Simulation summary

Q: What does PBEsol on HSE06 geometries give for silicon-site tin (Sn_Si) in Si2N2O (Cmc21) (-1 charge state, S = 1/2, symmetry close to C1) (remark: this charge is never the stable one)?
A: The total nitrogen spin population is 0.31 electrons, the total oxygen spin population is 0.23 electrons, the total silicon spin population is 0.05 electrons and the total tin spin population is 0.40 electrons.

Q: What does DD-PBE0 on HSE06 geometries give for silicon-site yttrium (Y_Si) in β-Si3N4 (-2 charge state, S = 1/2, symmetry close to Cs) (remark: this charge is never the stable one)?
A: The total nitrogen spin population is 0.32 electrons, the total silicon spin population is 0.45 electrons and the total yttrium spin population is 0.24 electrons.